Computed values

formula & symmetry & functional & remark & Debye temperature from elastic constants [K] \\
\hline
Cs2SrPbF6 & Fm-3m & PET-MAD-S 1.6 (machine-learned potential) & - & 229.8 \\
orthorhombic Ga₂AsSb & #26 & DFT-PBE & - & 275.4 \\
cubic TiZrSrBaO₆ & #216 & DFT-PBE & - & 563.8 \\
Sn3Si5 & Amm2 & DFT (r2SCAN) & - & 365.6 \\
monoclinic ScBSO₂ & #9 & DFT-PBE & - & 549.1 \\
monoclinic calcium zirconium titanium oxide Ca₂ZrTiO₆ & #12 & rigid-ion Morse (force field) & - & 665.0 \\
orthorhombic GaIn₂PAs₂ & #44 & MACE-MPA-0 (machine-learned potential) & - & 252.8 \\
tetragonal Al₄AsP₃O₁₆ & #82 & MACE-MPA-0+D3(BJ) (machine-learned potential) & - & 383.4 \\
monoclinic Ga₅AsSb₄ & #8 & DFT-PBEsol & - & 265.7 \\
orthorhombic Zn₃TeN₄ & #31 & PET-OMat-S (machine-learned potential) & - & 481.8 \\
tetragonal Pt₈Si₃Ge & #123 & PET-OMAD-S (machine-learned potential) & - & 251.5 \\
L12 PtAu3 & Pm-3m & PET-MAD-S 1.6 (machine-learned potential) & - & 170.5 \\
cubic titanium iron tin carbide Ti₄Fe₈Sn₃C & #221 & PET-OMat-S (machine-learned potential) & - & 437.7 \\
ZrPtGe2 & Pmma & MACE-MPA-0 (machine-learned potential) & - & 278.0 \\
rhombohedral lithium niobium bismuth oxide Li₂NbBiO₆ & #148 & DFT-PBEsol & - & 524.3 \\
Mg4SiGe & P4/mmm & WC & - & 508.5 \\
tetragonal KCs₃Cl₂I₂ & #139 & PET-OMAD-S (machine-learned potential) & - & 119.7 \\
In2Te5 & I4/m & vdW-DF-C09 & - & 153.7 \\
CsKCd2Cl6 & Fm-3m & MACE-MPA-0 (machine-learned potential) & - & 199.7 \\
CaSnTa2O7 & Imma & SevenNet-0 (machine-learned potential) & - & 468.6 \\
rhombohedral intermetallic GdY₂Fe₉ & #160 & SevenNet-0 (machine-learned potential) & - & 287.9 \\
NaAg3Ge2S6 & P1 & MACE-MPA-0 (machine-learned potential) & - & 191.5 \\
orthorhombic rubidium potassium sulfide RbKS₃ & #36 & DFT-PBEsol & - & 212.2 \\
orthorhombic In₂Sr₄PN & #38 & DFT-PBE & - & 195.6 \\
monoclinic indium aluminum oxide InAlO₃ & #8 & MACE-MPA-0 (machine-learned potential) & - & 407.0 \\
tetragonal In₄SbAsP₂ & #111 & DFT-PBE & doubtful & 222.7 \\
rhombohedral SnZnMgSiO₆ & #146 & MACE-MPA-0 (machine-learned potential) & - & 461.1 \\
tetragonal ZrHfGeSiO₈ & #82 & DFT-PBE & - & 560.3 \\
cubic rubidium sodium fluoride RbNa₃F₄ & #221 & DFT-PBEsol & - & 354.2 \\
LiBiSb7InTe14 & Pm & MACE-MPA-0+D3(BJ) (machine-learned potential) & - & 173.9 \\
ScInSiGeO7 & P1 & MACE-MPA-0 (machine-learned potential) & - & 501.8 \\
orthorhombic Mg₃SbAs & #67 & PET-OMat-S (machine-learned potential) & - & 290.1 \\